{"compound": "Sc2OS2", "space_group": "P4/nmm, no. 129", "method": "r²SCAN", "average DOS within approximately ±0.2 eV of the Fermi level [states/eV per atom]": 0.141}
{"compound": "LuRuZn4", "space_group": "F-43m", "method": "HSE06", "remark": "without LO-TO splitting", "highest optical phonon frequency at Γ [cm^-1]": 314}
{"compound": "Ag2AlGaTe4", "space_group": "Pc", "method": "HSE06", "mean atomic volume [Å3/atom]": 31}
{"compound": "C7H5IO2", "space_group": "P2_1, no. 4", "system": "under 1.5 GPa pressure", "method": "r2SCAN+D3(BJ)", "first-shell H bond distance (max.) [angstrom]": 1.085, "volumetric change [%]": -8.667}
{"compound": "Sn4Cu", "space_group": "P3_121, no. 152", "method": "PET-OMat-S (machine-learned potential)", "mean atomic volume [Å3/atom]": 25}
{"compound": "GaBN2", "space_group": "P-4m2, no. 115", "system": "[110] axis strained uniaxially by +2%", "method": "PET-MAD-S 1.6+D3(BJ) (machine-learned potential)", "strain-induced change in total energy [meV per atom]": 3.335, "uniaxial stress (tension positive) [GPa]": 6.583}
{"compound": "Pb6GeSi5", "space_group": "P3m1", "method": "SOGGA", "mean atomic volume [Å3/atom]": 29}
{"compound": "HgZnCdMgTe4", "space_group": "Pmm2, no. 25", "method": "PET-OMAD-S (machine-learned potential)", "remark": "without LO-TO splitting", "highest optical phonon frequency at Γ [cm^-1]": 269}